Calculated properties

PBEsol+U run on cubic nickel trifluoride (NiF₃) in #221 finished: total magnetic moment per atom = 0.2 Bohr magnetons per atom
DFT-PBEsol run on monoclinic Ga₂B₂AsPSb₂ in #5 finished: atomic volume = 19 Å3/atom